With MACE-MPA-0 (machine-learned potential), we obtain for Pb2Sn2S3Se (R-3m) (-3% uniaxial strain along [0001]) (remark: without LO-TO splitting) a highest optical phonon frequency at Γ of 238 cm^-1.
With r2SCAN meta-GGA, we obtain for trigonal PbSi6C (No. 156) (remark: without LO-TO splitting) a highest optical phonon frequency at Γ of 616 cm^-1.
With DFT (PBEsol), we obtain for trigonal VTi3C2Si2 (No. 156) (remark: without LO-TO splitting) a highest optical phonon frequency at Γ of 664 cm^-1.
Calculations on tetragonal Nb2V (No. 139) with DFT (PBEsol) (remark: without LO-TO splitting) yield a highest optical phonon frequency at Γ of 205 cm^-1.